DFT results

| formula | symmetry | functional | total magnetic moment per atom [μ_B/atom] |
|---|---|---|---|
| Mn2Fe3Pt3Ni4 | Pm | LDA | 1.28 |